Calculated properties

silicon, Al interstitial defect, charge +2, spin 1/2, about Td symmetry, nucleus: Si with 4 Si at 2.36 to 2.43 Å and 1 Al at 2.48 Å, 2.48 Å from the atom with the most spin, mean of 4 alike by DD-PBE0 on HSE06 geometries (remark: the isotropic part lacks core polarization) => ²⁹Si isotropic hyperfine coupling constant -56.6 MHz, A$_{dip}$(²⁹Si) (A∥ = A$_{iso}$ + 2A_dip) 0.39 MHz
β-silicon nitride [P6$_3$/m, hexagonal], C at the Si position, charge -3, spin 1/2, about C1 symmetry, nucleus: Si with 4 N at 1.72 to 1.74 Å, 2.51 Å from the atom with the most spin by r²SCAN on HSE06 geometries (remark: this charge is never the stable one; the isotropic part lacks core polarization) => ²⁹Si isotropic hyperfine coupling constant -10.7 MHz, A$_{dip}$(²⁹Si) (A∥ = A$_{iso}$ + 2A_dip) -1.03 MHz
α-quartz SiO2 [P3221], Nb on Si's site, charge 0, spin 1/2, about C2 symmetry, nucleus: Si with 4 O at 1.61 Å, 3.22 Å from the atom with the most spin, mean of 2 alike by PBEsol on HSE06 geometries (remark: the isotropic part lacks core polarization) => ²⁹Si isotropic hyperfine coupling constant -3.78 MHz, A$_{dip}$(²⁹Si) (A∥ = A$_{iso}$ + 2A_dip) -0.83 MHz
4H-silicon carbide [P6$_3$mc, hexagonal], F at the C position, 4H polytype, charge 0, spin 1/2, on the quasi-cubic site of C, about Cs symmetry, nucleus: Si with 4 C at 1.88 to 1.89 Å, 4.93 Å from the atom with the most spin, mean of 2 alike by PBEsol on HSE06 geometries (remark: the isotropic part lacks core polarization) => ²⁹Si isotropic hyperfine coupling constant -24.0 MHz, A$_{dip}$(²⁹Si) (A∥ = A$_{iso}$ + 2A_dip) -1.10 MHz